{"formula": "trigonal Mg3Cu3S4Te2", "sg": "P3m1", "case": "at 2 GPa", "xc": "DFT-r2SCAN", "density of states N(E) averaged over approximately EF ± 0.4 eV [states/eV per atom]": 0.548}
{"formula": "Mg6Ti2NbPb3", "sg": "C2/m", "xc": "DFT-PBEsol", "remark": "without LO-TO splitting", "highest Γ-point phonon frequency [cm⁻¹]": 293}
{"formula": "rhombohedral KNa2Au3P2", "sg": "R-3m", "xc": "r²SCAN+SOC", "cell volume per atom [Å3/atom]": 23.1}
{"formula": "ZrTi3Te8", "sg": "R-3m", "case": "-1.5% uniaxial strain along [1-100]", "xc": "OFR2", "density of states N(E) averaged over approximately EF ± 0.4 eV [states/eV per atom]": 0.426}
{"formula": "La2PtPb3", "sg": "Imm2", "xc": "HISS", "density of states N(E) averaged over approximately EF ± 0.2 eV [states/eV per atom]": 0.455}
{"formula": "trigonal Nb3Ge2Sn", "sg": "P3m1", "xc": "DFT (LDA)", "cell volume per atom [Å3/atom]": 20.9}
{"formula": "rhombohedral TlGaF6", "sg": "R-3", "xc": "DFT-r2SCAN", "cell length a [Å]": 5.109, "c lattice constant [Å]": 14.14, "density [g/cm³]": 6.047, "average distance from each atom to its closest neighbor [Å]": 1.926, "⟨dNN⟩ for F [Å]": 1.891}
{"formula": "cubic Ba2TiPdO6", "sg": "Fm-3m", "xc": "DFT-PBEsol", "remark": "doubtful", "relative permittivity εr (electronic contribution, averaged over directions)": 10.54, "static refractive index n(0) averaged over directions": 3.246}
{"formula": "orthorhombic barium titanate", "case": "applied [100]–[001] shear of +2.25%", "xc": "DFT-PBEsol", "elastic strain energy [meV atom⁻¹]": 1.839, "σ_shear [GPa]": 2.316}
{"formula": "CrAg5", "sg": "Cmmm", "xc": "PET-OMat-S (machine-learned potential)", "cell volume per atom [Å3/atom]": 17.6}
{"formula": "tetragonal CoAuNi", "sg": "I4mm", "xc": "DFT-PBEsol", "elastic constant C12 [GPa]": 127.2, "elastic constant C13 [GPa]": 169.9, "elastic constant C33 [GPa]": 231.3, "elastic constant C44 [GPa]": 100.0, "highest spin magnetic moment among all atomic sites [Bohr magnetons]": 1.795, "Poisson's ratio νH in the Hill approximation": 0.335}
{"formula": "wurtzite indium antimonide", "sg": "P63mc", "case": "applied [1-100]–[0001] shear of +3.6%", "xc": "TASK", "calculated Eg (direct) [eV]": 0.283, "measured": "unstrained InSb (ZnS type, F-43m): band gap = 0.17 eV (298 K)"}
{"formula": "monoclinic aluminum niobate", "sg": "P2/c", "xc": "DFT-PBEsol", "Debye temperature from elastic constants [K]": 657.1}
{"formula": "Mn2Ge3S2Se3", "sg": "R3m", "case": "at 0.5 GPa", "xc": "DFT-PBEsol", "net spin moment [μB/atom]": 0.97}
{"formula": "tetragonal ordered RuGe0.2Si0.8", "sg": "P4/mmm", "xc": "PET-MAD-S 1.6 (machine-learned potential)", "polycrystalline shear modulus in the Voigt-Reuss-Hill approximation [GPa]": 124.0, "modulus of elasticity (Hill average) [GPa]": 313.6, "elastic constant C11 [GPa]": 435.2, "elastic constant C12 [GPa]": 117.3, "elastic constant C13 [GPa]": 117.6, "elastic constant C33 [GPa]": 424.0}
{"formula": "La2Ni3Ge", "sg": "R-3m", "xc": "DFT-PBEsol", "E_form [eV atom⁻¹]": -0.44}